Computed values

| compound | system | method | remark | mean bond length in cation layer 1 (counted from the surface, mean of both faces) [Å] | mean bond length in cation layer 2 (counted from the surface, mean of both faces) [Å] | mean bond length in cation layer 3 (counted from the surface, mean of both faces) [Å] | mean bond length in cation layer 4 (counted from the surface, mean of both faces) [Å] |
|---|---|---|---|---|---|---|---|
| free-standing ZrO₂ slab (parent phase: tetragonal P42/nmc, orientation: (112), cation layers: 8) | indexed on a 3.6 × 3.6 × 5.2 Å cell, 2×1 cell, bare | r²SCAN+rVV10 | not checked against measurements; it may have no barrier to the lower form; only metastable | 2.090 | 2.117 | 2.163 | 2.148 |